Calculations on a (001)-oriented surface of NbBrCl$_{4}$ in P$\bar{1}$, no. 2 with r2SCAN+rVV10 yield a surface energy per unit area of 0.12 J/m². With r2SCAN+rVV10, we obtain for a (10$\bar{1}$)-oriented surface of InSb$_{3}$Se$_{6}$ in P2$_{1}$/m, no. 11 a surface energy per unit area of 0.30 J/m². Calculations on the (112) surface of BaTl2Sb in P4/mmm with r2SCAN+rVV10 yield a surface energy per unit area of 0.44 J/m². Calculations on a (11$\bar{2}$3)-oriented surface of Ta$_{2}$V$_{3}$Si in P6$_{3}$/mmc, no. 194 with r2SCAN yield a surface energy per unit area of 2.91 J/m². With r2SCAN+rVV10, we obtain for a (102)-oriented surface of magnesium indium telluride (MgIn$_{2}$Te$_{4}$) in I$\bar{4}$, no. 82 a surface energy per unit area of 0.51 J/m². With r2SCAN, we obtain for a (100)-oriented surface of V-phase Nb$_{4}$Ni$_{4}$Si$_{7}$ (non-spin-polarized) a surface energy per unit area of 1.96 J/m². Calculations on a (100)-oriented surface of SrCaSn in Pnma, no. 62 with r2SCAN+rVV10 yield a surface energy per unit area of 0.74 J/m². With r2SCAN, we obtain for a (0001)-oriented surface of La$_{3}$CuSiSe$_{7}$ in P6$_{3}$, no. 173 (remark: may be polar) a surface energy per unit area of 0.67 J/m². Calculations on the (111) surface of PbSi3 in P-4m2 with r2SCAN+rVV10 yield a surface energy per unit area of 0.90 J/m². Calculations on the (110) surface of AgMg2AlSe4 in Pmn21 with r2SCAN yield a surface energy per unit area of 0.38 J/m². With r2SCAN, we obtain for a (101)-oriented surface of Zr$_{15}$GeO$_{32}$ in P1, no. 1 a surface energy per unit area of 1.35 J/m². With r2SCAN, we obtain for the (150) surface of HfZrCuSi4 in Cmcm a surface energy per unit area of 1.83 J/m².